compound & space group & functional & computed band gap [eV] \\
\hline
In3Ag2Co2Sb3 & P3m1 & DFT-HSE06 & 0.00 \\